Calculated properties

diamond cubic silicon, interstitial Y atom (Y_i), charge 0, spin 3/2, about Td symmetry, nucleus: Si with 4 Si at 2.35 Å, 5.97 Å from the atom with the most spin, mean of 12 alike by PBEsol on HSE06 geometries (remark: the ground state is unsure; probably depends on the cell's size; the isotropic part lacks core polarization) -> isotropic hyperfine constant a(²⁹Si) -6.84 MHz, axial spin-dipolar term b of the ²⁹Si A-tensor (A∥ = a_iso + 2b) -0.22 MHz
low quartz (silica), C replacing O neighboring C replacing O (C_O–C_O), charge -1, spin 1/2, about C1 symmetry, nucleus: Si with 3 O at 1.63 to 1.66 Å and 1 C at 1.80 Å, 2.83 Å from the atom with the most spin by r2SCAN on HSE06 geometries (remark: the isotropic part lacks core polarization) -> isotropic hyperfine constant a(²⁹Si) 25.3 MHz, axial spin-dipolar term b of the ²⁹Si A-tensor (A∥ = a_iso + 2b) -2.76 MHz
beta-Si3N4 (space group P63/m), interstitial Au, charge -2, spin 1/2, about Cs symmetry, nucleus: Si with 4 N at 1.69 to 1.75 Å, 3.17 Å from the atom with the most spin, mean of 2 alike by hybrid DFT (HSE06) (remark: this charge is never the stable one; the isotropic part lacks core polarization) -> isotropic hyperfine constant a(²⁹Si) -55.5 MHz, axial spin-dipolar term b of the ²⁹Si A-tensor (A∥ = a_iso + 2b) -2.90 MHz
4H-silicon carbide, Si vacancy neighboring P replacing Si (V_Si–P_Si), 4H polytype, charge 0, spin 3/2, on the hexagonal site of Si and the quasi-cubic site of Si, about Cs symmetry, nucleus: Si with 4 C at 1.84 to 1.90 Å, 3.71 Å from the atom with the most spin, mean of 2 alike by hybrid DFT (HSE06) (remark: the isotropic part lacks core polarization) -> isotropic hyperfine constant a(²⁹Si) 9.79 MHz, axial spin-dipolar term b of the ²⁹Si A-tensor (A∥ = a_iso + 2b) -0.23 MHz